DFT results

Q: What does r2SCAN+rVV10 give for monoclinic AlMgAgTe₃ (Cm)?
A: The enthalpy of formation is -0.58 eV atom⁻¹.

Task: estimate the DFT (r2SCAN) result for Mn3Co4Ge6 (Cmm2).
Answer: enthalpy of formation -0.08 eV atom⁻¹

Task: estimate the r2SCAN+rVV10 result for monoclinic BaBS₃ (P2₁/c).
Answer: enthalpy of formation -1.28 eV atom⁻¹

Task: estimate the DFT (r2SCAN) result for orthorhombic Sc₃Te₄ (Cmmm).
Answer: enthalpy of formation -1.43 eV atom⁻¹

Q: What does DFT (r2SCAN) give for monoclinic Mg₂BaO₃ (C2/m)?
A: The enthalpy of formation is -2.75 eV atom⁻¹.

Q: What does DFT (r2SCAN) give for Hg3CdTe4 (P-43m)?
A: The enthalpy of formation is -0.29 eV atom⁻¹.

Task: estimate the hybrid DFT (HSE06) result for orthorhombic ZnMg₃S₄ (Pmn2₁).
Answer: enthalpy of formation -1.42 eV atom⁻¹

Q: What does r2SCAN+rVV10 give for orthorhombic CdMg₃Se₄ (Pmn2₁)?
A: The enthalpy of formation is -1.27 eV atom⁻¹.

Task: estimate the DFT (r2SCAN) result for cubic Al₄HfMg (F4̄3m).
Answer: enthalpy of formation -0.20 eV atom⁻¹

Task: estimate the DFT (r2SCAN) result for tetragonal GaCu₂BS₄ (I4̄).
Answer: enthalpy of formation -0.57 eV atom⁻¹

Task: estimate the r2SCAN+rVV10 result for AlHf₃C₂ MAX phase.
Answer: enthalpy of formation -0.92 eV atom⁻¹

Q: What does DFT (r2SCAN) give for orthorhombic LaScO3 (Pnma)?
A: The enthalpy of formation is -3.83 eV atom⁻¹.

Task: estimate the DFT (r2SCAN) result for monoclinic MgAs₂ (C2/m).
Answer: enthalpy of formation -0.10 eV atom⁻¹

Q: What does DFT (r2SCAN) give for monoclinic IrRuBiBa₃O₉ (Cc)?
A: The enthalpy of formation is -1.96 eV atom⁻¹.

Q: What does DFT (r2SCAN) give for tetragonal Ga₃Fe₂Mn₄ (I4/mmm)?
A: The enthalpy of formation is -0.12 eV atom⁻¹.

Q: What does hybrid DFT (HSE06) give for AgCuZnSnSe4 (I-4)?
A: The enthalpy of formation is -0.49 eV atom⁻¹.

Task: estimate the r2SCANh result for tetragonal Li₂TeO₄ (P4₁22).
Answer: enthalpy of formation -1.67 eV atom⁻¹

Q: What does r2SCAN+rVV10 give for InGeTe3 (P-31m)?
A: The enthalpy of formation is -0.26 eV atom⁻¹.

Q: What does r2SCAN+D4 give for rhombohedral Ir₂Ac₄Cl (R3̄m)?
A: The enthalpy of formation is -1.10 eV atom⁻¹.

Q: What does DFT (r2SCAN) give for tetragonal IrGdSi₃ (I4mm)?
A: The enthalpy of formation is -0.83 eV atom⁻¹.

Q: What does DFT (r2SCAN) give for tetragonal AlHg₂AgS₄ (I4̄2m)?
A: The enthalpy of formation is -0.55 eV atom⁻¹.

Q: What does DFT (r2SCAN) give for trigonal Mg₂SrSb₂ (P3̄m1)?
A: The enthalpy of formation is -0.94 eV atom⁻¹.

Q: What does DFT (r2SCAN) give for Ce4As3 (I-43d)?
A: The enthalpy of formation is -1.48 eV atom⁻¹.

Q: What does DFT (r2SCAN) give for hexagonal ReV₂C (P6₃/mmc)?
A: The enthalpy of formation is -0.40 eV atom⁻¹.

Task: estimate the DFT (r2SCAN) result for tetragonal Ga₅Ni (I4/mcm).
Answer: enthalpy of formation -0.15 eV atom⁻¹

Task: estimate the hybrid DFT (HSE06) result for Ba8Zr3Sb4O24 (P-3m1).
Answer: enthalpy of formation -2.63 eV atom⁻¹

Task: estimate the DFT (r2SCAN) result for GdCu4Ga (Cmmm).
Answer: enthalpy of formation -0.30 eV atom⁻¹

Task: estimate the revTPSS result for orthorhombic GaPd₂Ca (Pnma).
Answer: enthalpy of formation -0.71 eV atom⁻¹

Task: estimate the HSE06+D3 result for orthorhombic As₄Se₃ (Pnma).
Answer: enthalpy of formation -0.03 eV atom⁻¹

Q: What does DFT (r2SCAN) give for double perovskite TaScBa₂O₆?
A: The enthalpy of formation is -3.50 eV atom⁻¹.

Q: What does DFT (r2SCAN) give for orthorhombic IrZrPr (Pnma)?
A: The enthalpy of formation is -0.71 eV atom⁻¹.

Task: estimate the DFT-PBEsol result for SrPd6Sn4 (P-6m2).
Answer: enthalpy of formation -0.64 eV atom⁻¹